Compound, Symmetry, Functional, Remark, VZr2S6–VZr2Se6 mixing energy (P-31m endmembers as reference) [meV per atom]
VZr2Se5S, Cm, PET-OMat-S (machine-learned potential), doubtful: it includes the strain energy of another functional's geometry, 0.006